Computed values

* SrScZn2Ga2 (P-3m1, trigonal): r2SCAN Zn–Ga nearest-neighbor distance 2.52 Å, Sc–Zn nearest-neighbor distance 2.89 Å, Sr–Ga nearest-neighbor distance 3.41 Å
* CaCr2F12 (P-1, triclinic): HSE06 calculated direct gap Eg^dir 2.86 eV
* Mg2TiPt9 (P4/mmm): r2SCAN 400–700 nm absorption cross section per volume of a sphere in water in the small-particle limit 10 μm²/μm³, 700–1350 nm absorption cross section per volume of a sphere in water in the small-particle limit 3.5 μm²/μm³
* RuCuZn6 (Cmmm, orthorhombic): r2SCAN C44 32.3 GPa, C55 96.2 GPa, C66 89.8 GPa
* Sr2MgPt4Al3 (P-4m2, tetragonal): r2SCAN R at λ = 450 nm 56 %, R at λ = 550 nm 66 %, R at λ = 633 nm 66 %, R at λ = 650 nm 66 %
* SrNiGa3 (I4mm, tetragonal): r2SCAN Ni–Ga nearest-neighbor distance 2.40 Å, Sr–Ga nearest-neighbor distance 3.21 Å
* Hf3TiCu2 (P4mm, tetragonal): r2SCAN mean imaginary dielectric constant ε₂ due to interband transitions at wavelengths of 800 to 2500 nm 40
* Ca2PuZrN4 (P2/m): r2SCAN effective electron mass at 8° to the [101] direction 0.33 m_e, me*[010] 0.35 m_e, effective electron mass at 8° to the [10−1] direction 0.90 m_e
* Cs2BaOs3O12 (R-3m, rhombohedral): r2SCAN mean atomic volume 16 Å^3/atom
* BaZrZnAs3 (P21/m, monoclinic): r²SCAN+rVV10 mean imaginary dielectric constant ε₂ due to interband transitions at wavelengths of 800 to 2500 nm 16
* K2LiVO4 (C2/m, monoclinic): r2SCAN electric field gradient (EFG) Vzz at lithium nuclei 0.165 ×10²¹ V/m², asymmetry parameter of the electric field gradient at Li 0.35, Li quadrupolar coupling magnitude 0.159 MHz, highest Li NQR frequency 0.081 MHz, electric field gradient (EFG) Vzz at vanadium nuclei -0.48 ×10²¹ V/m², asymmetry parameter of the electric field gradient at V 0.88
* SrSc2Ni3 (P4/mmm, tetragonal): r2SCAN electric field gradient (EFG) Vzz at strontium nuclei -10.1 ×10²¹ V/m², asymmetry parameter of the electric field gradient at Sr 0.00, Sr quadrupolar coupling magnitude 74.2 MHz, highest Sr NQR frequency 12.4 MHz, electric field gradient (EFG) Vzz at scandium nuclei 2.11 ×10²¹ V/m², asymmetry parameter of the electric field gradient at Sc 0.00
* Rb4RhGeCl12 (P4/mmm): r²SCAN+rVV10 shifted to the HSE06 gap calculated onset energy in excess of the band gap Eg 0.66 eV, E_onset (direct absorption, α = 10/μm) 2.21 eV, 589 nm absorption coefficient due to k-conserving transitions 0.92 per μm, ideal solar conversion efficiency of a 0.5 micron thick PV cell without phonon-assisted absorption 13.6 %
* Ti4C2SbTe (P-6m2, hexagonal): r2SCAN per-atom electron population of the occupied Sb(5p) states 3.6, centroid of the occupied Sb 5p PDOS (EF = 0) -3.70 eV, per-atom electron population of the occupied Te(5s) states 1.7, centroid of the occupied Te 5s PDOS (EF = 0) -12.70 eV, per-atom electron population of the occupied Te(5p) states 4.4, centroid of the occupied Te 5p PDOS (EF = 0) -4.47 eV
* V2O5 (C2/m): r²SCAN shifted to the HSE06 gap refractive index for 589 nm light polarised parallel to the b-axis 2.27, 589 nm refractive index for polarization 42° off the c-axis 2.29, refractive index at 589 nm in a direction 42° from the a axis 2.43 [observed: V2O5 (Pmmn): refractive index 2.42]
* Rb2BiInTe4 (I-42m, tetragonal): r²SCAN+rVV10 electric field gradient (EFG) Vzz at tellurium nuclei -37.1 ×10²¹ V/m², asymmetry parameter of the electric field gradient at Te 0.10
* GaAsO3 (R3m, rhombohedral): r2SCAN calculated direct gap Eg^dir 4.15 eV
* MnCoNi14 (Amm2): r2SCAN plasma frequency 5.54 eV, root mean square (RMS) electron velocity on the Fermi surface 3.49 ×10⁵ m/s, ρ0 × λ 8.24 ×10⁻¹⁶ Ω m², plasma frequency along the direction where it is lowest 5.08 eV, maximum plasma frequency 5.80 eV, electrical resistivity times electron mean free path (ρ·λ) for transport along the best axis 7.08 ×10⁻¹⁶ Ω m²
* YPd3Pt2 (R-3m, rhombohedral): r2SCAN 400–700 nm absorption cross section per volume of a sphere in water in the small-particle limit 18 μm²/μm³, 700–1350 nm absorption cross section per volume of a sphere in water in the small-particle limit 4.9 μm²/μm³
* Pu3F8 (Pm-3m, cubic): r2SCAN Pu–F nearest-neighbor distance 2.44 Å
* WNi12Ge3 (P4/mmm, tetragonal): r2SCAN density of states at the Fermi level with spin-orbit coupling 0.56 per eV per atom
* MgHfCu2 (Fm-3m, cubic): r2SCAN 400–700 nm absorption cross section per volume of a sphere in water in the small-particle limit 22 μm²/μm³, 700–1350 nm absorption cross section per volume of a sphere in water in the small-particle limit 5.7 μm²/μm³
* La2Pd21Si6 (Fm-3m): r2SCAN average partial charge on lanthanum by Bader partitioning 1.62 e, average partial charge on palladium by Bader partitioning -0.42 e, average partial charge on silicon by Bader partitioning 0.94 e
* Tl2ZrSe3 (P21/m, monoclinic): r²SCAN + SOC valence-band spin splitting Δv 0.00 meV, valence-band linear Rashba/Dresselhaus spin-splitting coefficient 0.00 eV Å, conduction band spin-splitting energy 0.00 meV, spin-splitting strength α in the conduction band 0.00 eV Å